We ran PBE on cadmium orthosilicate in I4/mmm, tetragonal and found that its calculated smallest direct gap is 1.733 eV.

We ran GW (G0W0@PBE) on delafossite CuAlO2 in R-3m and found that its calculated smallest direct gap is 3.510 eV.